With r2SCAN+rVV10, we obtain for initially bare m-HfO$_{2}$($\bar{1}$11) after substitution of 3.1 O/nm² by 2 F per O removed (cell area 1.31 nm²) (remark: from a provisional projection) a mean F-Hf ICOHP for added fluorine bonded to 2 Hf of -3.72 eV and an ICOBI_avg (F–Hf) for added F with 2 F–Hf bonds of 0.39.